DFT results

[r²SCAN+D4] La2O2(SO4) in C2/c: calculated minimum vertical gap between the valence and conduction bands = 5.51 eV [lab value: band gap 5.3 eV (monoclinic)]